DFT results

gaseous CdMe2; PBE0-D3(BJ); dipole moment 0.00 D; HOMO energy -6.87 eV; computed HOMO-LUMO gap 6.48 eV; zero-point energy 184.3 kJ/mol; standard entropy at 298 K 306 J/(mol K); harmonic wavenumber of the strongest infrared band 713 cm-1
gaseous Si(OCH3)3(CH2CHCH3); ωB97X-D3(BJ); dipole moment 1.40 D
gaseous Ru(Me-amd)2(CO)2, Me-amd: N,N'-dimethylacetamidinate; ωB97X-D3(BJ); dipole moment 4.55 D
isolated neutral Ar–Pd diatomic system, lowest state found, positive when the dipole vector (− to +) points toward Pd; scalar-relativistic r2SCAN; dipole moment (0.6 Å apart) -0.69 D; dipole moment (0.7 Å apart) -2.33 D; dipole moment (0.8 Å apart) -0.98 D; dipole moment (0.9 Å apart) 0.40 D; dipole moment (1 Å apart) 1.27 D; dipole moment (1.1 Å apart) 1.77 D
an isolated pair of neutral H and As atoms, lowest electronic state found, positive if the As end is positive; scalar-relativistic r2SCAN; dipole moment (0.6 Å apart) -1.16 D; dipole moment (0.7 Å apart) -1.21 D; dipole moment (0.8 Å apart) -1.17 D; dipole moment (0.9 Å apart) -1.08 D; dipole moment (1 Å apart) -0.96 D; dipole moment (1.1 Å apart) -0.82 D
gaseous Ge(vinyl)Cl3; PBE0-D3(BJ); dipole moment 2.94 D; HOMO energy -8.93 eV; computed HOMO-LUMO gap 7.52 eV; zero-point energy 122.9 kJ/mol; standard entropy at 298 K 392 J/(mol K); harmonic wavenumber of the strongest infrared band 436 cm-1
gaseous PbCl2; PBE0-D3(BJ); dipole moment 4.45 D; HOMO energy -8.24 eV; computed HOMO-LUMO gap 5.08 eV; zero-point energy 4.4 kJ/mol; standard entropy at 298 K 314 J/(mol K); harmonic wavenumber of the strongest infrared band 305 cm-1
gaseous Zr(OH)4; PBE0-D3(BJ); dipole moment 0.04 D; HOMO energy -8.63 eV; computed HOMO-LUMO gap 8.21 eV; zero-point energy 126.1 kJ/mol; standard entropy at 298 K 417 J/(mol K); harmonic wavenumber of the strongest infrared band 4016 cm-1
gaseous Ru(CO)3; ωB97X-D3(BJ); dipole moment 2.70 D
isolated neutral He–Co diatomic system, lowest state found, positive when the dipole vector (− to +) points toward Co; scalar-relativistic r2SCAN; dipole moment (0.05 Å apart) 0.66 D; dipole moment (0.07 Å apart) 0.80 D; dipole moment (0.1 Å apart) 0.83 D; dipole moment (0.125 Å apart) 0.83 D; dipole moment (0.15 Å apart) 1.15 D; dipole moment (0.2 Å apart) 1.23 D
gaseous BMe2(SMe), name: (methanethiolato)dimethylborane; ωB97M-V without VV10//ωB97X-D3(BJ); dipole moment 1.42 D
isolated neutral Ti–Cr diatomic system, lowest state found, positive when the dipole vector (− to +) points toward Cr; scalar-relativistic r2SCAN; dipole moment (1.8 Å apart) -0.33 D